Simulation summary

crystal; system; theory; remark; vertical level above valence band of 4H-SiC (charge -2 to -1) [eV]; relaxation energy after the vertical transition (charge -2 to -1) [eV]; mass-weighted displacement ΔQ between the charge states (-1/-2) [amu^½ Å]
carbon on the silicon site near the interface of SiO2 with the polar faces of 4H-SiC (model 3); 1.6 Å into the 4H-SiC from interface 2, the C face, (000-1), of 4H-SiC against SiO2, at a site bonded to 4 C; HSE06; "one site in one model; a metastable level; includes a wider rearrangement of the stack; this method missed its lab check; includes rebonding"; 2.05; 0.86; 6.2